Computed values

## Y₆SbP₂S₃ (space group P-1, #2), Se on the S site (site 2 of 2), 1/9 substitution
rev-vdW-DF2 results
remark: doubtful: it includes the strain energy of another functional's geometry
substitution energy E_sub: 0.61 eV

## BaP₃ (space group C2/m, #12), Sb on the P site (3-fold site), 1/24 substitution
HSE06 hybrid DFT results
remark: doubtful: it includes the strain energy of another functional's geometry
substitution energy E_sub: 0.74 eV

## TiS3 (space group P21/m), Sc substituting for Ti, 1 in 8
PET-MAD-S 1.6+D3(BJ) (machine-learned potential) results
substitution energy E_sub: -0.58 eV

## CoPt₃ (space group Pm-3m, #221), Zr on the Pt site, 1/24 substitution
HSE06 hybrid DFT results
remark: doubtful: it includes the strain energy of another functional's geometry
substitution energy E_sub: -2.30 eV

## thortveitite (Sc₂Si₂O₇), C on the Si site, 1/6 substitution
vdW-DF2 results
substitution energy E_sub: 6.57 eV

## Cu3VS2Te2 (space group Cmm2), Zn substituting for Cu (site 2 of 2), 1 in 12
PET-OMat-S (machine-learned potential) results
substitution energy E_sub: -0.18 eV

## BaAgSbSe₃ (space group P2₁/m, #11), Mg on the Sb site, 1/4 substitution
HSE06 hybrid DFT results
remark: doubtful: it includes the strain energy of another functional's geometry
substitution energy E_sub: -1.78 eV

## Cu₂Al₃ (space group P-3m1, #164), Sc on the Cu site, 1/18 substitution
AM05 results
remark: doubtful: it includes the strain energy of another functional's geometry
substitution energy E_sub: 1.82 eV